Calculated properties

Crystal; System; Theory; Remark; ¹⁷O QCC (C_Q) [MHz]
amorphous InGaZnO4 (a-InGaZnO4); "O atom (bonded to 2 In and 1 Ga; 2.74 Å from the defect) at an O vacancy (charge +2; the missing O was bonded to 1 In, 1 Ga and 1 Zn; nearest metals In at 2.1 Å, Ga at 2.3 Å, Zn at 2.4 Å, In at 3.0 Å and In at 3.4 Å)"; LAK on r2SCAN geometries; "such values missed their lab check; a learned potential made the glass"; 2.83